According to r2SCAN, Ga(OH)F2 in C2/c, #15 has a formation energy of -2.24 eV per atom.